DFT results

orthorhombic Ni5Pt6Si in Cmmm, No. 65 / DFT (PBEsol) / polycrystalline longitudinal sound velocity 4.799 km/s / polycrystalline shear wave velocity 2.363 km/s / Debye temperature from elastic wave velocities 336.9 K